Computed values

Formula, Symmetry, Case, Functional, Longest Pb bond length in the first coordination shell [Å], Strain perpendicular to the (001) plane [%]
Pb4S2SeTe, P2/m, -0.5% biaxial strain in the (001) plane, DFT (PBE), 3.203, 0.531